Calculations on orthorhombic NaLuCl$_{4}$ (Pbcn, #60) with DFT-r2SCAN yield a high-frequency dielectric constant ε$_{∞}$ (r2SCAN) of 2.71.